Calculated properties

Compound	Case	Theory	Remark	Result
the reaction HCOOH* → HCOO* + H* on Ru(0001) precovered with 3.1 Me-amd per nm²	1.59 nm² cell, Me-amd: N,N'-dimethylacetamidinate	harmonic transition-state theory on r²SCAN+rVV10//rev-vdW-DF2	the same calculation in rev-vdW-DF2 missed its lab check on clean surfaces' barriers	log10 of the forward rate constant in s⁻¹ (200 °C) 13.0; log10 of the forward rate constant in s⁻¹ (300 °C) 13.1; log10 of the forward rate constant in s⁻¹ (400 °C) 13.1; log10 of the backward rate constant in s⁻¹ (300 °C, per site at unit coverages) 1.0
reaction MoH2Cp2* → MoH2(Cp)* + (Cp)* on Mo(110) precovered with 4.6 NH per nm²	in-plane cell area 1.75 nm²	harmonic transition-state theory on optB88-vdW//rev-vdW-DF2	the same calculation in rev-vdW-DF2 missed its lab check on clean surfaces' barriers; an adsorbate's ring lies on the surface, and has nearly left its metal; may be too fast, as any rise to the separated fragments isn't counted	log10 of the forward rate constant in s⁻¹ (200 °C) 9.2; log10 of the forward rate constant in s⁻¹ (300 °C) 9.9; log10 of the forward rate constant in s⁻¹ (400 °C) 10.4
elementary step Ir(cyclo[CCHCHCHCH])(CH₂CHCHCH₂)(ads) → Ir(CH₂CHCHCH₂)(ads) + cyclo[CCHCHCHCH](ads) on the Ir(111) surface	-	harmonic transition-state theory on rev-vdW-DF2	this method missed its lab check on barriers; an adsorbate's ring lies on the surface, and has nearly left its metal; the saddle has no imaginary mode on a rigid slab	log10 of the forward rate constant in s⁻¹ (200 °C) 1.1; log10 of the forward rate constant in s⁻¹ (300 °C) 3.3; log10 of the forward rate constant in s⁻¹ (400 °C) 4.8
reaction Ni(CH3C(CH2)CH3)Cl* → NiCl* + CH3C(CH2)CH3* on Al-terminated NiAl(100)	-	harmonic transition-state theory on r²SCAN+rVV10//rev-vdW-DF2	the same calculation in rev-vdW-DF2 missed its lab check on barriers; a bond is so stretched that an adsorbate may be little more than its pieces; the barrier may be too low, as DFT didn't follow the whole path	log10 of the forward rate constant in s⁻¹ (200 °C) 6.4; log10 of the forward rate constant in s⁻¹ (300 °C) 7.6; log10 of the forward rate constant in s⁻¹ (400 °C) 8.4
the reaction CH3CH2CH2* → CH3CH2CH* + H* on Rh(100)	-	harmonic transition-state theory on optB88-vdW//rev-vdW-DF2	the same calculation in rev-vdW-DF2 missed its lab check on barriers	log10 of the forward rate constant in s⁻¹ (200 °C) 10.8; log10 of the forward rate constant in s⁻¹ (300 °C) 11.2; log10 of the forward rate constant in s⁻¹ (400 °C) 11.5; log10 of the backward rate constant in s⁻¹ (300 °C, per site at unit coverages) 8.0
the reaction CH3CHCH* → CH2CHCH* + H* on Ni/Si-terminated NiSi(010) (axes b < a < c)	-	harmonic transition-state theory on optB88-vdW//rev-vdW-DF2	the same calculation in rev-vdW-DF2 missed its lab check on barriers	log10 of the forward rate constant in s⁻¹ (200 °C) 3.3; log10 of the forward rate constant in s⁻¹ (300 °C) 4.9; log10 of the forward rate constant in s⁻¹ (400 °C) 6.0; log10 of the backward rate constant in s⁻¹ (300 °C, per site at unit coverages) 3.8
reaction Ni(CH2CHCH2)(Cp)* → Ni(CH2CHCH)(Cp)* + H* on Si-terminated NiSi2(111) precovered with 5.2 H per nm²	in-plane cell area 1.15 nm²	harmonic transition-state theory on r²SCAN+rVV10//rev-vdW-DF2	the same calculation in rev-vdW-DF2 missed its lab check on clean surfaces' barriers; may be too fast, as any rise to the separated fragments isn't counted	log10 of the forward rate constant in s⁻¹ (200 °C) 1.9; log10 of the forward rate constant in s⁻¹ (300 °C) 3.9; log10 of the forward rate constant in s⁻¹ (400 °C) 5.3; log10 of the reaction probability per collision from the gas (300 °C, if the layer doesn't block it) -0.1
reaction Al(C₂H₅)₃* → Al(C₂H₅)₂* + C₂H₅* on the Al/Co termination of CoAl(110) precovered by C₂H₅ at 4.4 per nm²	in-plane cell area 0.91 nm²	harmonic transition-state theory on optB88-vdW//rev-vdW-DF2	the same calculation in rev-vdW-DF2 missed its lab check on clean surfaces' barriers; an adsorbed state may be short-lived; it may split as it lands; the layer rearranges into a higher form than its reference, and a lower one may exist; getting through the layer probably has a higher barrier; may be too fast, as any rise to the separated fragments isn't counted	log10 of the forward rate constant in s⁻¹ (200 °C) 3.3; log10 of the forward rate constant in s⁻¹ (300 °C) 4.5; log10 of the forward rate constant in s⁻¹ (400 °C) 5.3
CH₃CCH* → CH₂CCH* + H* step on a η2-CuAl(001) slab with Al/Cu termination, Miller indices referred to axes b < c < a	-	harmonic transition-state theory on optB88-vdW//rev-vdW-DF2	the same calculation in rev-vdW-DF2 missed its lab check on barriers; the barrier may be too low, as DFT didn't follow the whole path	log10 of the forward rate constant in s⁻¹ (200 °C) 1.4; log10 of the forward rate constant in s⁻¹ (300 °C) 3.4; log10 of the forward rate constant in s⁻¹ (400 °C) 4.7; log10 of the backward rate constant in s⁻¹ (300 °C, per site at unit coverages) 5.2; log10 of the reaction probability per collision from the gas (300 °C) 0.0
the reaction Hf(NH2)I3* → Hf(NH2)I2* + I* on Hf/N-terminated HfN(100)	-	harmonic transition-state theory on optB88-vdW//rev-vdW-DF2	the same calculation in rev-vdW-DF2 missed its lab check on barriers	log10 of the forward rate constant in s⁻¹ (200 °C) 6.3; log10 of the forward rate constant in s⁻¹ (300 °C) 7.4; log10 of the forward rate constant in s⁻¹ (400 °C) 8.2; log10 of the backward rate constant in s⁻¹ (300 °C, per site at unit coverages) 11.3
SiCl₄* → SiCl₃* + Cl* step on ZrSi₂(021) with Si termination and axes c < a < b	-	harmonic transition-state theory on rev-vdW-DF2	this method missed its lab check on barriers; DFT didn't follow the whole path	log10 of the forward rate constant in s⁻¹ (200 °C) 9.2; log10 of the forward rate constant in s⁻¹ (300 °C) 9.7; log10 of the forward rate constant in s⁻¹ (400 °C) 10.1; log10 of the backward rate constant in s⁻¹ (300 °C, per site at unit coverages) -4.8; log10 of the reaction probability per collision from the gas (300 °C) -3.1
the reaction Si3H8* → SiH3SiHSiH3* + H* on Si-terminated C54-TiSi2(111) precovered with 10.3 CH3 per nm²	1.36 nm² cell	harmonic transition-state theory on r²SCAN+rVV10//rev-vdW-DF2	the same calculation in rev-vdW-DF2 missed its lab check on clean surfaces' barriers; the surface itself rearranges; it may split as it lands; the layer has a lower arrangement that the search missed; the layer rearranges into a lower form than its reference; may include a further rebuilding of the surface; the barrier may be too low, as DFT didn't follow the whole path	log10 of the forward rate constant in s⁻¹ (200 °C) -5.5; log10 of the forward rate constant in s⁻¹ (300 °C) -2.5; log10 of the forward rate constant in s⁻¹ (400 °C) -0.3